* the reaction SiH2Cl2* → SiH2Cl* + Cl* on Ru/Si-terminated CsCl-type RuSi(110) precovered with 7.2 Cl per nm², 0.97 nm² cell: rev-vdW-DF2 (remark: the saddle has no imaginary mode on a rigid slab; the surface itself rearranges; the layer rearranges into a higher form than its reference, and a lower one may exist; the saddle is mainly another motion than the bond's breaking) length of the breaking Cl-Si bond in the transition state 2.95 Å, net Bader charge of the adsorbate at the transition state -0.11 e, ZPE correction to the forward barrier -0.04 eV
* reaction SiHCl3* → SiHCl2* + Cl* on Si-terminated tetragonal MoSi2(112) precovered with 1.8 C6H6 per nm², 1.65 nm² of surface per periodic cell: rev-vdW-DF2 (remark: a lower path may have been missed; the saddle is mainly another motion than the bond's breaking) length of the breaking Cl-Si bond in the transition state 2.11 Å, magnitude of the imaginary vibrational wavenumber at the saddle point, slab kept rigid 150 cm^-1, net Bader charge of the adsorbate at the transition state -0.39 e, ZPE correction to the forward barrier -0.09 eV